MACE-MPA-0 (machine-learned potential) run on Zr4NiSn in I422 (remark: without LO-TO splitting) finished: highest optical phonon frequency at Γ = 197 cm⁻¹
PBEsol run on BAl3SbAs3 in P3m1 finished: DOS near E_F (about ±0.2 eV) = 0.118 states/eV per atom, VRH shear modulus G = 34.99 GPa, Young's modulus E in the Hill approximation = 90.15 GPa, elastic stiffness c11 = 111.0 GPa, elastic stiffness c12 = 48.38 GPa, elastic stiffness c13 = 38.42 GPa